compound & space group & case & method & remark & result \\
\hline
Ag2SnTe3 & Fdd2 & I atom occupying a Te lattice site (site 1 of 3), 1 out of 12 & PBEsol & - & substitution energy E_sub 0.06 eV \\
(110) Sr2AgBi surface & Fm-3m & 8.4 Å thick layer & r2SCAN & doubtful & E_vac − E_F 2.95 eV \\
Co2Ga2Sn & P-3m1 & neutral Ga vacancy, 30-atom host supercell & LDA & doubtful & total spin magnetic moment of the cell 0.000 μB; maximum atom-resolved spin moment 0.000 μB \\
(10-10) MgSc2Pd3 surface & P-3m1 & 4.0 Å thick layer & PBEsol & - & E_vac − E_F 3.54 eV \\